Calculations on Ti₂Sc₄N₃S₃ [C2/c, monoclinic] with DFT-r2SCAN yield a nearest neighbours (Ti–N) of 2.15 Å, a nearest neighbours (Sc–N) of 2.24 Å and a nearest neighbours (Ti–S) of 2.56 Å.
With DFT-r2SCAN, we obtain for the Y-Pt-Al compound Y₂Pt₇Al₁₂ [P-6, hexagonal] a nearest neighbours (Pt–Al) of 2.49 Å, a nearest neighbours (Y–Pt) of 3.12 Å and a nearest neighbours (Y–Al) of 3.21 Å.
With DFT-r2SCAN, we obtain for the yttrium gold gallium germanide Y₃AuGa₃Ge₂ [P-62m, hexagonal] a nearest neighbours (Au–Ga) of 2.72 Å, a nearest neighbours (Ga–Ge) of 2.74 Å and a nearest neighbours (Y–Au) of 2.91 Å.
Calculations on RuRb₂Cl₄F₂ [C2/m, monoclinic] with r²SCAN+rVV10 yield a nearest neighbours (Ru–F) of 1.89 Å, a nearest neighbours (Ru–Cl) of 2.35 Å and a nearest neighbours (Rb–F) of 2.98 Å.
Calculations on NiRhSn4 [P4/mmm] with DFT-r2SCAN yield a nearest neighbours (Ni–Sn) of 2.70 Å and a nearest neighbours (Rh–Sn) of 2.74 Å.
With DFT-r2SCAN, we obtain for the rubidium tantalum molybdenum oxide RbTaMoO₆ [Imma, orthorhombic] a nearest neighbours (Mo–O) of 1.89 Å, a nearest neighbours (Ta–O) of 1.96 Å and a nearest neighbours (Rb–O) of 3.12 Å.
With DFT-r2SCAN, we obtain for the Fe-Co-Al compound FeCo₃Al₂ [P4/mmm, tetragonal] a nearest neighbours (Fe–Co) of 2.43 Å and a nearest neighbours (Co–Al) of 2.46 Å.
Calculations on ScZrW4 [F-43m] with DFT-r2SCAN yield a nearest neighbours (W–W) of 2.69 Å, a nearest neighbours (Sc–W) of 3.16 Å and a nearest neighbours (Zr–W) of 3.16 Å.
With DFT-r2SCAN, we obtain for CsAgPtF6 [P312] a nearest neighbours (Pt–F) of 1.95 Å, a nearest neighbours (Ag–F) of 2.46 Å and a nearest neighbours (Cs–F) of 2.99 Å.
Calculations on the Ba-Pd-Ag-Sn compound Ba₂Pd₄AgSn₃ [P-4m2, tetragonal] with DFT-r2SCAN yield a nearest neighbours (Pd–Sn) of 2.68 Å, a nearest neighbours (Pd–Ag) of 2.76 Å and a nearest neighbours (Ba–Ag) of 3.56 Å.
With r²SCAN+rVV10, we obtain for C₂₂H₁₆CoN₁₄S₂ [P-1, triclinic] a nearest neighbours (C–H) of 1.08 Å, a nearest neighbours (C–N) of 1.17 Å, a nearest neighbours (C–C) of 1.39 Å, a nearest neighbours (C–S) of 1.63 Å and a nearest neighbours (Co–N) of 2.05 Å.
Calculations on Ta5B2P [I4/mcm] with DFT-r2SCAN yield a nearest neighbours (B–B) of 2.05 Å, a nearest neighbours (Ta–B) of 2.41 Å and a nearest neighbours (Ta–P) of 2.62 Å.